Simulation summary

| formula | symmetry | theory | result | expt. |
|---|---|---|---|---|
| monoclinic La2S3 | C2/m | r2SCAN | density 3.912 g cm⁻³; average nearest-neighbor distance ⟨dNN⟩ 2.863 Å; unit-cell edge length a 7.390 Å; lattice parameter b 12.74 Å; c 7.156 Å; lattice angle β of the conventional cell 109.5 deg | La2S3 (hexagonal): density 4.911 g/cm³ (284 K) |
| monoclinic ordered SnSe0.75S1.25 | Cm | rVV10 | density 4.844 g cm⁻³; average nearest-neighbor distance ⟨dNN⟩ 2.668 Å; unit-cell edge length a 13.20 Å; lattice parameter b 7.627 Å; c 5.940 Å; lattice angle β of the conventional cell 90.36 deg | - |
| cubic IrHfLiGe | F-43m | r2SCAN | density 12.49 g cm⁻³; average nearest-neighbor distance ⟨dNN⟩ 2.689 Å; unit-cell edge length a 6.210 Å; ⟨dNN⟩ (Ge site, 8-fold coordination) 2.689 Å | - |
| orthorhombic Ga3BAs2Sb2 | Pmm2 | r2SCAN | density 5.514 g cm⁻³; average nearest-neighbor distance ⟨dNN⟩ 2.417 Å; unit-cell edge length a 4.003 Å; lattice parameter b 4.005 Å; c 11.52 Å; ⟨dNN⟩ (B site, 4-fold coordination) 2.323 Å | - |
| SrLa2O2F4 | I4/mmm | r2SCAN | density 5.880 g cm⁻³; average nearest-neighbor distance ⟨dNN⟩ 2.360 Å; unit-cell edge length a 3.792 Å; c 18.59 Å; ⟨dNN⟩ (O site, 13-fold coordination) 2.907 Å | - |
| tetragonal Ga2Lu2La | I4/mmm | r2SCAN | density 8.013 g cm⁻³; average nearest-neighbor distance ⟨dNN⟩ 2.867 Å; unit-cell edge length a 4.560 Å; c 12.52 Å; ⟨dNN⟩ (Lu site, 8-fold coordination) 3.094 Å | - |
| BaPdO3 | P63/mmc | r2SCAN | density 6.542 g cm⁻³; average nearest-neighbor distance ⟨dNN⟩ 2.182 Å; unit-cell edge length a 5.704 Å; c 5.257 Å; average distance between Pd and its 6 nearest neighbours 2.014 Å | - |
| tetragonal BiLu3O4Br4 | I4mm | r²SCAN+D3(BJ) | density 7.786 g cm⁻³; average nearest-neighbor distance ⟨dNN⟩ 2.507 Å; unit-cell edge length a 5.360 Å; c 16.59 Å; average distance between Lu and its 4 nearest neighbours 2.192 Å; average distance between Bi and its 4 nearest neighbours 2.275 Å | - |
| orthorhombic ZnHg2PbS4 | Pmm2 | r2SCAN | density 6.415 g cm⁻³; average nearest-neighbor distance ⟨dNN⟩ 2.480 Å; unit-cell edge length a 4.117 Å; lattice parameter b 9.063 Å; c 5.564 Å; average distance between S and its 4 nearest neighbours 2.589 Å | - |
| Na2In2SiGe3O12 | P1 | r2SCAN | density 4.801 g cm⁻³; average nearest-neighbor distance ⟨dNN⟩ 1.810 Å; unit-cell edge length a 5.547 Å; lattice parameter b 6.814 Å; c 6.877 Å; ⟨dNN⟩ (Na site, 8-fold coordination) 2.583 Å | - |
| BaCuZnSn | R3m | r2SCAN | density 6.131 g cm⁻³; average nearest-neighbor distance ⟨dNN⟩ 2.818 Å; unit-cell edge length a 4.508 Å; c 17.77 Å; ⟨dNN⟩ (Sn site, 6-fold coordination) 2.708 Å | - |
| trigonal PdCu2Mg6 | P-3m1 | r2SCAN | density 4.022 g cm⁻³; average nearest-neighbor distance ⟨dNN⟩ 2.690 Å; unit-cell edge length a 4.608 Å; c 8.516 Å; ⟨dNN⟩ (Cu site, 14-fold coordination) 3.004 Å | - |
| Cd3S2Te | Cmc21 | r2SCAN | density 5.170 g cm⁻³; average nearest-neighbor distance ⟨dNN⟩ 2.600 Å; unit-cell edge length a 12.96 Å; lattice parameter b 7.453 Å; c 7.034 Å; average distance between Te and its 4 nearest neighbours 2.828 Å | - |
| rhombohedral CrTiC2 | R3m | r2SCAN | density 5.586 g cm⁻³; average nearest-neighbor distance ⟨dNN⟩ 2.051 Å; unit-cell edge length a 2.916 Å; c 15.00 Å; ⟨dNN⟩ (Cr site, 6-fold coordination) 2.048 Å | - |
| orthorhombic Ba2Sr2AsBiO | Imm2 | HSE06 | density 5.422 g cm⁻³; average nearest-neighbor distance ⟨dNN⟩ 2.838 Å; unit-cell edge length a 5.048 Å; lattice parameter b 5.078 Å; c 17.92 Å; average Sr nearest-neighbor distance 2.475 Å | - |
| cubic AlScYZn | F-43m | r2SCAN | density 4.466 g cm⁻³; average nearest-neighbor distance ⟨dNN⟩ 3.012 Å; unit-cell edge length a 6.955 Å; ⟨dNN⟩ (Zn site, 8-fold coordination) 3.012 Å | - |
| trigonal RuZrHfN3 | P3m1 | r2SCAN | density 10.35 g cm⁻³; average nearest-neighbor distance ⟨dNN⟩ 2.202 Å; unit-cell edge length a 3.263 Å; c 7.183 Å; ⟨dNN⟩ (Ru site, 6-fold coordination) 2.159 Å | - |
| monoclinic SnAu2MgSSe3 | Cm | r2SCAN | density 6.438 g cm⁻³; average nearest-neighbor distance ⟨dNN⟩ 2.457 Å; unit-cell edge length a 8.345 Å; lattice parameter b 8.361 Å; c 7.257 Å; lattice angle β of the conventional cell 124.8 deg | - |
| tetragonal RhPtW | I4mm | r2SCAN | density 17.92 g cm⁻³; average nearest-neighbor distance ⟨dNN⟩ 2.690 Å; unit-cell edge length a 2.767 Å; c 11.66 Å; ⟨dNN⟩ (Rh site, 12-fold coordination) 2.764 Å | - |
| triclinic PtSnHfSe3S3 | P1 | r²SCAN+rVV10 | density 6.428 g cm⁻³; average nearest-neighbor distance ⟨dNN⟩ 2.471 Å; unit-cell edge length a 6.165 Å; lattice parameter b 6.303 Å; c 6.307 Å; average distance between S and its 3 nearest neighbours 2.515 Å | - |
| tetragonal Zn8Hg | I4/mmm | r2SCAN | density 8.711 g cm⁻³; average nearest-neighbor distance ⟨dNN⟩ 2.678 Å; unit-cell edge length a 8.372 Å; c 3.937 Å; ⟨dNN⟩ (Hg site, 12-fold coordination) 2.858 Å | - |
| tetragonal AgKC2 | P4/mmm | r2SCAN | density 2.965 g cm⁻³; average nearest-neighbor distance ⟨dNN⟩ 1.895 Å; average distance between Ag and its 2 nearest neighbours 2.028 Å | - |
| rhombohedral Al2In3P4N | R3m | r2SCAN | density 4.154 g cm⁻³; average nearest-neighbor distance ⟨dNN⟩ 2.319 Å; unit-cell edge length a 3.921 Å; c 48.30 Å; ⟨dNN⟩ (N site, 4-fold coordination) 2.203 Å | - |
| orthorhombic CoPtGeSi | Pmn2_1 | r2SCAN | density 10.52 g cm⁻³; average nearest-neighbor distance ⟨dNN⟩ 2.347 Å; unit-cell edge length a 3.494 Å; lattice parameter b 5.333 Å; c 6.009 Å; ⟨dNN⟩ (Co site, 10-fold coordination) 2.607 Å | - |
| orthorhombic Mo5Ta3 | Fmmm | r2SCAN | density 12.95 g cm⁻³; average nearest-neighbor distance ⟨dNN⟩ 2.752 Å; unit-cell edge length a 6.405 Å; lattice parameter b 8.953 Å; c 9.147 Å; ⟨dNN⟩ (Ta site, 8-fold coordination) 2.772 Å | - |
| trigonal TlYGeCl6 | P312 | r2SCAN | density 3.360 g cm⁻³; average nearest-neighbor distance ⟨dNN⟩ 2.714 Å; unit-cell edge length a 6.938 Å; c 6.860 Å; ⟨dNN⟩ (Cl site, 2-fold coordination) 2.659 Å | - |
| CsNbO3 | P4mm | r2SCAN | density 5.035 g cm⁻³; average nearest-neighbor distance ⟨dNN⟩ 2.113 Å; unit-cell edge length a 3.833 Å; c 6.148 Å; ⟨dNN⟩ (Cs site, 12-fold coordination) 3.334 Å | - |
| ZrSSe | P21/m | HSE06+D3 | density 4.519 g cm⁻³; average nearest-neighbor distance ⟨dNN⟩ 2.591 Å; unit-cell edge length a 6.213 Å; lattice parameter b 3.718 Å; c 6.435 Å; lattice angle β of the conventional cell 90.79 deg | - |
| trigonal ordered ZnSe0.5Te0.5 | P3m1 | r2SCAN | density 5.463 g cm⁻³; average nearest-neighbor distance ⟨dNN⟩ 2.523 Å; unit-cell edge length a 4.163 Å; c 20.50 Å; ⟨dNN⟩ (Zn site, 4-fold coordination) 2.555 Å | - |
| monoclinic BiBaAs | P2_1/m | r2SCAN | density 6.830 g cm⁻³; lattice angle β of the conventional cell 102.5 deg; ⟨dNN⟩ (Bi site, 2-fold coordination) 3.057 Å | - |
| tetragonal Na2RbBN2 | I4/mmm | HSE06 | density 2.968 g cm⁻³; average nearest-neighbor distance ⟨dNN⟩ 2.008 Å; unit-cell edge length a 4.341 Å; c 10.11 Å; ⟨dNN⟩ (Rb site, 20-fold coordination) 3.287 Å | - |
| rhombohedral PbAgSeI | R3m | r2SCAN | density 7.351 g cm⁻³; average nearest-neighbor distance ⟨dNN⟩ 2.959 Å; unit-cell edge length a 4.351 Å; c 21.53 Å; ⟨dNN⟩ (Ag site, 6-fold coordination) 2.999 Å | - |